{"formula": "RuSi₂ (ruthenium silicide)", "sg": "Cmce", "case": "(001) slab, 2 Si termination above 2 Ru, from the bulk band edges", "xc": "hybrid DFT (HSE06)", "ionization energy [eV]": 4.66}
{"formula": "angelellite (Fe4O3(AsO4)2)", "sg": "P-1", "case": "(10-2) surface, ending in O over O", "xc": "r2SCAN+U", "isotropic surface stress f (tensile positive) [N/m]": 2.4}
{"formula": "intermetallic Ta₂RuPtSn₂", "sg": "I4̄2d", "case": "germanium-on-tin substitution (GeSn), defect formation energy minimized over growth conditions", "xc": "r2SCAN with HSE06 band edges", "charge-state 0 formation energy (E_F at the VB maximum) [eV]": 0.16}
{"formula": "BaMnFeF7", "sg": "P21/c", "case": "(010) surface, ending in F over F and Mn", "xc": "r2SCAN+U", "on-site magnetic moment μ of the outermost Mn atoms [μ_B]": 4.02, "on-site magnetic moment μ of the outermost Fe atoms [μ_B]": 3.99}
{"formula": "mullite-type Al₄Bi₂O₉", "case": "missing oxygen atom (VO), at (x, y, z) = (0.14, 0.07, 0), Wyckoff 4g", "xc": "r2SCAN with HSE06 band edges", "remark": "further charges may be stable", "unpaired electron number in the q = +2 state": 0.00, "unpaired electron number in the q = +1 state": 1, "unpaired electron number in the q = 0 state": 0.00}
{"formula": "h-BN", "case": "hydrogen–vacancy complex (Hᵢ–v_N)", "xc": "PBE0", "trap level E_t − E_v (2+/0) [eV]": 1.72, "trap level E_t − E_v (0/1-) [eV]": 5.31}
{"formula": "MnBaB₂O₅ (100) surface", "sg": "P2₁/c", "case": "O termination above Ba, from the bulk band edges", "xc": "hybrid DFT (HSE06)", "ionization energy [eV]": 3.96}
{"formula": "WO₃ (tungsten oxide)", "sg": "P4/nmm", "case": "(111) slab, half a plane of O termination above W, from the bulk band edges", "xc": "hybrid DFT (HSE06)", "E_vac − E_CBM [eV]": 7.32, "experiment": "WO3 (P21/c): electron affinity 6.4 eV"}
{"formula": "SrTiP₂O₈ (100) surface", "sg": "C2/m", "case": "O termination above O, from the bulk band edges", "xc": "hybrid DFT (HSE06)", "E_vac − E_CBM [eV]": 6.22}
{"formula": "Cu₂SrGeS₄", "sg": "P3₂21", "case": "missing strontium atom (VSr), defect formation energy minimized over growth conditions", "xc": "r2SCAN with HSE06 band edges", "remark": "further charges may be stable", "formation energy with the Fermi level at midgap [eV]": 0.59}
{"formula": "CsNO₃-II (112̄0) surface", "case": "O termination above 2 O and Cs₃N₃O₂ and, on the other side, 2 O termination above O and Cs₃N₂O", "xc": "DFT (r2SCAN)", "average surface energy of the two slab faces [J/m2]": 0.17, "energy of filled surface states above the top of the valence band [eV]": 0.43, "average tensile surface stress (τ_11 + τ_22)/2 [N/m]": 0.1}
{"formula": "Cu₂InAlS₄ (copper indium aluminum sulfide)", "sg": "I4̄2m", "case": "missing copper atom (VCu)", "xc": "DD-RSH-CAM", "trap level E_t − E_v (0/1-) [eV]": 0.14, "trap depth E_c − E_t (0/1-) [eV]": 2.27}